Simulation summary

When a shorted capacitor of tetragonal (P4mm) BaTiO3 (001) between Pt(001) electrodes (17 cation planes thick, ending in BaO, fcc Pt strained to fit the film, abrupt single-domain model, with Pb in place of all the outermost cations at its top interface, polarized away from the top interface, planes counted from the interface that the polarization points away from) is calculated with r²SCAN+rVV10 (remark: not checked against measurements), the cation–anion polar displacement along the film normal in cation plane 7 is 0.14 Å, the cation–anion polar displacement along the film normal in cation plane 8 is 0.15 Å, the cation–anion polar displacement along the film normal in cation plane 9 is 0.14 Å, the cation–anion polar displacement along the film normal in cation plane 10 is 0.15 Å, the cation–anion polar displacement along the film normal in cation plane 11 is 0.14 Å and the cation–anion polar displacement along the film normal in cation plane 12 is 0.15 Å.
When a wurtzite Al0.67Sc0.33N(0001) film sandwiched between two Al(111) electrodes under short-circuit boundary conditions (8 cation planes thick, ordered alloy with zigzag chains of the rarer cation, fcc Al strained to fit the film, abrupt single-domain model, polarized from bottom to top, with one N vacancy in the layer of cation plane 5 from the bottom, one per 55 Å², neutral cell, planes counted from the interface that the polarization points away from) is calculated with r²SCAN+rVV10 (remark: not checked against measurements; an electrode reconstructed), the cation–anion polar displacement along the film normal in cation plane 7 is 0.55 Å and the cation–anion polar displacement along the film normal in cation plane 8 is 0.59 Å.
When a shorted capacitor of wurtzite Al0.67Sc0.33N (0001) between Pt(111) electrodes (8 cation planes thick, ordered alloy with zigzag chains of the rarer cation, fcc Pt strained to fit the film, abrupt single-domain model, with Ru in place of the metal of the electrode's first plane at its top interface, polarized toward the top interface, planes counted from the interface that the polarization points away from) is calculated with r²SCAN+rVV10 (remark: not checked against measurements), the cation–anion polar displacement along the film normal in cation plane 7 is 0.52 Å and the cation–anion polar displacement along the film normal in cation plane 8 is 0.53 Å.